DFT results

crystal  method  Sc-C distance (centre to ligand) [Å]  Sc-Cl distance (centre to ligand) [Å]  intrinsic atomic orbital charge on the central Sc [e]  Bader charge on the central Sc [e]
gaseous Sc(vinyl)Cl2  PBE0-D3(BJ)  2.097  2.295  1.29  1.95